Calculated properties

compound	space group	case	functional	remark	result
hydroxylated monoclinic HfO2(-111), with 2.3 terminal OH and 2.3 bridging OH per nm², after adding 3.1 HF per nm²	-	one impact of a neutral 25 eV Ar atom, normal incidence, aimed 0.1 Å from the highest Hf atom, on a line passing 0.69 Å from an F 0.3 Å above the top and 0.10 Å from an Hf 1.6 Å below the top, slab at 0 K, depths below the host's highest atom, negative above it	r2SCAN molecular dynamics	one trajectory, not a mean	projectile nearest-neighbour distance after 1.2 fs 3.25 Å; projectile nearest-neighbour distance after 7.1 fs 2.62 Å; projectile nearest-neighbour distance after 13 fs 2.02 Å; projectile nearest-neighbour distance after 20.4 fs 1.61 Å; projectile nearest-neighbour distance after 29.8 fs 2.17 Å; projectile nearest-neighbour distance after 42 fs 2.12 Å
a-SiO₂ surface model carrying 1.4 free OH per square nanometre	-	one impact of a neutral 25 eV Kr atom, incident along the normal, aimed at a point 0.1 Å from the highest Si atom, on a line that passes 1.28 Å from O at the top and 1.96 Å from H 0.1 Å above the top, slab at 0 K, depths below the host's highest atom, negative above it	r2SCAN molecular dynamics	one trajectory, not a mean; a learned potential made the glass	projectile depth at 1.3 fs -3.21 Å; projectile depth at 10.3 fs -2.52 Å; projectile depth at 19.3 fs -1.85 Å; projectile depth at 28.3 fs -1.22 Å; projectile depth at 40.3 fs -0.58 Å; projectile depth at 80.8 fs -0.30 Å
monoclinic ZrO₂	P2₁/c, no. 14	strontium–nitrogen defect pair (Sr_{Zr}–N_{O}), charge -1, on the O site with 3 Zr at 2.05 to 2.16 Å, atom: N with 1 O at 1.53 Å, 3 Zr at 2.08 to 2.53 Å and 1 Sr at 2.68 Å, part of the defect	PBEsol ΔSCF on r2SCAN geometries	such values missed their lab check	N 1s XPS chemical shift vs. N on the O site (q = -1) 2.43 eV
LaAlO₃ glass	-	reaction La-O + CH3OH → La-OCH3 + H-O of one molecule with one La-O bond, one typical reaction site, bond length 2.33 Å, first shell of the attacked La: 7 O, of the leaving O: 1 Al and 2 La at 98° and 131° to the bond	r2SCAN on r2SCAN+rVV10 geometries	barely checked against measurements; a learned potential made the glass; other bonds change too; probably about 0.2 eV too low, to judge by coupled cluster on molecules; the search is unsure in glasses with a metal; the attacked bond doesn't fully break; a higher saddle may lie on the way	E_a (from the molecule's lowest state next to the bond) 0.94 eV